Calculated properties

At the TPSS level, Y₂Re₄SiGeC₂ [Amm2] (remark: doubtful: it includes the strain energy of another functional's geometry) shows an energy relative to the composition-weighted average of YRe₂SiC and YRe₂GeC in their Cmcm forms of -1.278 meV atom⁻¹.